Simulation summary

alpha-GeSe, ε_[010] = +0.75%, uniaxial by r²SCAN (remark: doubtful) → hole effective mass (harmonic mean over directions) 1.251 m₀
CdH12TeO9 (R3) by HSE06 → volume per atom 10 Å³ per atom
CdGaAlSe2TeS (P1) by optB88-vdW (remark: doubtful: it includes the strain energy of another functional's geometry) → ΔEf -0.7 eV per atom
SrGa2 (P6/mmm) by PET-OMAD-S (machine-learned potential) → incompressibility 40 GPa
Mg4Nb2O9 (P321), P321 ordered phase, 50% dissimilar pairs by MACE-MPA-0 (machine-learned potential) → lowest zone-center optical phonon frequency (negative if imaginary) 27.33 cm-1
BaSrHgP2 (Cmc2_1) by SevenNet-l3i5 (machine-learned potential) → volume per atom 29 Å³ per atom
Ga2Al4N3As3 (Cm) by N12 → electronic DOS in a window of about ±0.4 eV centered on the Fermi energy 0.099 states/eV per atom
Sn2CdBi2 (I4/mmm) by r²SCAN+SOC → electronic DOS in a window of about ±0.2 eV centered on the Fermi energy 0.538 states/eV per atom
Ta3Pt2 (I4/mmm) by EAM (force field) (remark: doubtful: it relaxed to a cell whose proportions differ from the given one's by over 8%) → elastic stiffness constant C44 78.90 GPa, polycrystalline Poisson's ratio ν (Hill average) 0.379, longitudinal acoustic velocity (polycrystalline average) 3.810 km s⁻¹, polycrystalline transverse sound velocity 1.683 km s⁻¹, Debye temperature ΘD from the average sound velocity 218.5 K
Ga2SbAs (Pmn2_1) by r²SCAN → energy relative to the P3m1 ordering -10.42 meV atom⁻¹
delafossite AgAlO2 (R-3m), +1.5% uniaxial strain along [11-20], other dimensions held by PBEsol (remark: doubtful) → hole effective mass (harmonic mean over directions) 1.145 m₀
Y4SiSe3 (I4/mmm) by HSE06 → electronic DOS in a window of about ±0.2 eV centered on the Fermi energy 0.276 states/eV per atom
Ge3Si6C (R3m) by mBEEF (remark: doubtful: it includes the strain energy of another functional's geometry) → ΔEf 0.2 eV per atom
Mg2MnSe3 (Imm2) by MS2 (remark: doubtful) → hole effective mass (harmonic mean over directions) 0.522 m₀
Zn2SnGeAs4 (Ama2) by r²SCAN → density 5.366 g/cm3, mean nearest-neighbor separation 2.453 Å, lattice parameter along the a axis 8.173 Å, unit-cell edge length b 8.150 Å, c 11.55 Å
Mn6GaSn (P4/mmm) by SOGGA (remark: not the ground state; doubtful: the cells may be in different spin or electronic states, so their differences needn't come from the stated change) → volume per atom 13 Å³ per atom